First-principles data

crystal	space group	case	theory	remark	result
KMgP	P4/nmm	-4.5% biaxial strain in the (110) plane, other dimensions held	GGA-PBEsol	-	strain energy per atom 29.92 meV atom⁻¹; mean in-plane stress (negative in compression) -4.886 GPa
SnBi2ZnO6	R3	+0.5% uniaxial strain along [11-20]	MACE-MPA-0 (machine-learned potential)	-	strain energy per atom 0.008 meV atom⁻¹; uniaxial stress σ (positive in tension) 0.079 GPa
MgTaNbO6	P-421m	-2.4% biaxial strain in the (001) plane	PET-OMat-S (machine-learned potential)	-	strain energy per atom 13.23 meV atom⁻¹; mean in-plane stress (negative in compression) -7.646 GPa
In2Sc5N7	I4/mmm	-1% biaxial strain in the (110) plane	GGA-PBE	-	strain energy per atom 2.951 meV atom⁻¹; mean in-plane stress (negative in compression) -3.837 GPa
Ti3HfN4	P4/mmm	-0.5% biaxial strain in the (001) plane	SevenNet-0 (machine-learned potential)	-	strain energy per atom 1.161 meV atom⁻¹; mean in-plane stress (negative in compression) -3.661 GPa
ZnCdMg2O4	P4/mmm	+1.5% biaxial strain in the (001) plane	DFT-LDA	-	strain energy per atom 3.865 meV atom⁻¹; mean in-plane stress (negative in compression) 4.076 GPa
IGZO	R3m	+1.6% biaxial strain in the (0001) plane	PET-OMat-S+D3(BJ) (machine-learned potential)	-	strain energy per atom 4.559 meV atom⁻¹; mean in-plane stress (negative in compression) 3.729 GPa
Si6CGe5	P3m1	+3% biaxial strain in the (0001) plane	PET-MAD-S 1.6 (machine-learned potential)	-	strain energy per atom 19.23 meV atom⁻¹; mean in-plane stress (negative in compression) 5.044 GPa
InHg2AgY4	R-3m	+3.38% shear strain between [0001] and [11-20]	PET-OMat-S (machine-learned potential)	-	strain energy per atom 1.802 meV atom⁻¹; shear component of the stress tensor 0.668 GPa
Al3Hf3C5	P6_3/mmc	-0.5% biaxial strain in the (0001) plane	PET-OMAD-S (machine-learned potential)	-	strain energy per atom 0.879 meV atom⁻¹; mean in-plane stress (negative in compression) -2.411 GPa
VZrN2	P4/mmm	+2.25% uniaxial strain along [110]	CHGNet 0.3.0 (machine-learned potential)	-	strain energy per atom 3.279 meV atom⁻¹; uniaxial stress σ (positive in tension) 3.971 GPa
Ru6LaLuSi4	P6/mmm	-2% biaxial strain in the (0001) plane	PET-OMAD-S (machine-learned potential)	-	strain energy per atom 8.472 meV atom⁻¹; mean in-plane stress (negative in compression) -4.540 GPa
Pd3Co11	P3m1	+2.4% biaxial strain in the (0001) plane, other dimensions held	MACE-MPA-0 (machine-learned potential)	-	strain energy per atom 18.54 meV atom⁻¹; mean in-plane stress (negative in compression) 9.560 GPa
ScInN2	Cm	+1.2% shear strain between [001] and [010]	PET-OMAD-S (machine-learned potential)	-	strain energy per atom 0.242 meV atom⁻¹; shear component of the stress tensor 0.427 GPa
Sn2S3Se	Pmc2_1	-1% uniaxial strain along [010]	SevenNet-0+D3(BJ) (machine-learned potential)	-	strain energy per atom 0.616 meV atom⁻¹; uniaxial stress σ (positive in tension) -0.846 GPa
Zn3CdTe4	Amm2	+1.6% uniaxial strain along [001]	bond-order (force field)	-	strain energy per atom 0.862 meV atom⁻¹; uniaxial stress σ (positive in tension) 0.605 GPa
N-phase sodium niobium oxide	-	+2.4% biaxial strain in the (0001) plane	WC	-	strain energy per atom 9.818 meV atom⁻¹; mean in-plane stress (negative in compression) 5.231 GPa
zinc-blende gallium antimonide	-	-2% biaxial strain in the (001) plane	SevenNet-l3i5 (machine-learned potential)	-	strain energy per atom 3.396 meV atom⁻¹; mean in-plane stress (negative in compression) -0.949 GPa
InSbNi2O6	R3	+2% biaxial strain in the (0001) plane, other dimensions held	MACE-MPA-0 (machine-learned potential)	-	strain energy per atom 11.94 meV atom⁻¹; mean in-plane stress (negative in compression) 7.936 GPa
SnGeO4	Cmmm	+1.5% shear strain between [010] and [001]	SevenNet-0 (machine-learned potential)	-	strain energy per atom 0.525 meV atom⁻¹; shear component of the stress tensor 1.006 GPa
AlBiO3	R-3	+2.4% biaxial strain in the (0001) plane, other dimensions held	MACE-MPA-0+D3(BJ) (machine-learned potential)	-	strain energy per atom 12.49 meV atom⁻¹; mean in-plane stress (negative in compression) 5.604 GPa
rutile-type zirconium dioxide	-	-2.25% biaxial strain in the (001) plane	GGA-PBEsol	-	strain energy per atom 14.66 meV atom⁻¹; mean in-plane stress (negative in compression) -8.051 GPa
VTa2C3	Immm	+2.4% biaxial strain in the (001) plane	MACE-MPA-0 (machine-learned potential)	-	strain energy per atom 22.37 meV atom⁻¹; mean in-plane stress (negative in compression) 13.69 GPa
Ge2SiN4	Imma	-2% biaxial strain in the (001) plane	GGA-PBE	doubtful	strain energy per atom 10.89 meV atom⁻¹
Hf2PbBaO6	P4/mmm	+1.8% shear strain between [100] and [001]	MACE-MPA-0 (machine-learned potential)	-	strain energy per atom 1.183 meV atom⁻¹; shear component of the stress tensor 1.437 GPa
Pt2Mn5Re	P4/mmm	+1.5% biaxial strain in the (001) plane	SevenNet-l3i5 (machine-learned potential)	doubtful: it relaxed to a cell whose proportions differ from the given one's by over 8%	strain energy per atom 0.373 meV atom⁻¹; mean in-plane stress (negative in compression) 0.192 GPa
Al2PAs	R3m	+1.2% biaxial strain in the (0001) plane	PBE+D3(BJ)	-	strain energy per atom 3.377 meV atom⁻¹; mean in-plane stress (negative in compression) 2.055 GPa
TaLaBa2O6	R-3	+1% biaxial strain in the (0001) plane	GGA-PBEsol	-	strain energy per atom 2.154 meV atom⁻¹; mean in-plane stress (negative in compression) 2.297 GPa
Hg3CdMg2O6	R3	+1% biaxial strain in the (0001) plane	CHGNet 0.3.0 (machine-learned potential)	-	strain energy per atom 1.062 meV atom⁻¹; mean in-plane stress (negative in compression) 1.055 GPa
Ti2Zr2HfN5	R-3m	+2% uniaxial strain along [0001]	PET-OMAD-S (machine-learned potential)	-	strain energy per atom 3.488 meV atom⁻¹; uniaxial stress σ (positive in tension) 5.374 GPa
Fe3Co8Pd	P2/m	+2% biaxial strain in the (010) plane, other dimensions held	PET-OMat-S (machine-learned potential)	-	strain energy per atom 10.55 meV atom⁻¹; mean in-plane stress (negative in compression) 7.062 GPa
carbon	-	2D sheet, -1% uniaxial strain in its plane, at right angles to a shortest lattice vector	PET-OMAD-S (machine-learned potential)	-	strain energy per atom 2.753 meV atom⁻¹; uniaxial membrane stress (negative in compression) -3.380 N/m